Calculations on dissociative electron ionisation of an isolated SnF₃(OH) molecule giving neutral SnF₂(OH), F⁺ and 2 outgoing electrons with PBE0-D3(BJ)//ωB97X-D3(BJ) (remark: not checked against measurements) yield an Eth (thermochemical, 0 K) of 21.88 eV. Calculations on the gas-phase dissociative electron attachment e⁻ + GaMe2Cl → GaMeCl⁻ + CH3 with PBE0-D3(BJ)//ωB97X-D3(BJ) (remark: not checked against measurements) yield an Eth (thermochemical, 0 K) of 1.32 eV. With r²SCAN-D4//ωB97X-D3(BJ), we obtain for C₂H⁻ production from C₄H₂ by gas-phase dissociative attachment (neutral fragment C₂H) (parent molecule: butadiyne) (remark: not checked against measurements) an Eth (thermochemical, 0 K) of 4.11 eV. Calculations on the gas-phase dissociative ionization e⁻ + BCl3(thf) → BCl2(thf)⁺ + Cl + 2 e⁻ (thf: tetrahydrofuran) with B2GP-PLYP-D3(BJ)//ωB97X-D3(BJ) (remark: not checked against measurements) yield an Eth (thermochemical, 0 K) of 9.73 eV. With r²SCAN-D4//ωB97X-D3(BJ), we obtain for Cl⁻ production by DEA to gas-phase ZrF₃Cl with ZrF₃ as the neutral fragment (remark: not checked against measurements) an Eth (thermochemical, 0 K) of 1.55 eV. Calculations on the gas-phase EI fragmentation P(O)H + e⁻ → [PH]⁺ + O + 2e⁻ with r²SCAN-D4//ωB97X-D3(BJ) (remark: not checked against measurements) yield an Eth (thermochemical, 0 K) of 16.06 eV. With B2GP-PLYP-D3(BJ)//ωB97X-D3(BJ), we obtain for the gas-phase dissociative ionization e⁻ + Hf(iPr)(OMe)3 → Hf(iPr)(OMe)2⁺ (rearranged) + OCH3 + 2 e⁻ (remark: not checked against measurements) an Eth (thermochemical, 0 K) of 10.91 eV. With B2GP-PLYP-D3(BJ)//ωB97X-D3(BJ), we obtain for the fragmentation of gaseous ReO₂(NH₂) into ReO₂ and NH₂⁻ upon electron capture (remark: not checked against measurements) an Eth (thermochemical, 0 K) of 4.17 eV. Calculations on H⁻ production by DEA to gas-phase CH₃CHFCH₃ with CH₃CHFCH₂ as the neutral fragment (parent molecule: 2-fluoropropane) with CCSD(T)//ωB97X-D3(BJ) (remark: not checked against measurements) yield an Eth (thermochemical, 0 K) of 3.65 eV. Calculations on the gas-phase dissociative electron attachment e⁻ + BMe3(NH3) → BMe2(NH3)⁻ (as loosely held pieces) + CH3 with ωB97M-V//ωB97X-D3(BJ) (remark: not checked against measurements) yield an Eth (thermochemical, 0 K) of 4.62 eV. Calculations on the gas-phase dissociative ionization e⁻ + CHF2OCH3 → CH3OCF2 + H⁺ + 2 e⁻ (parent molecule: difluoromethyl methyl ether) with ωB97M-V//ωB97X-D3(BJ) yield an Eth (thermochemical, 0 K) of 17.86 eV. With B2GP-PLYP-D3(BJ)//ωB97X-D3(BJ), we obtain for the fragmentation of gaseous BH(OH)₂ into BH(OH) and OH⁻ upon electron capture (remark: not checked against measurements) an Eth (thermochemical, 0 K) of 4.57 eV.